Simulation summary

According to WC, PbZrO3 (PZO) (space group R-3c, #167) has a directionally averaged hole effective mass (harmonic mean) of 0.713 m_e.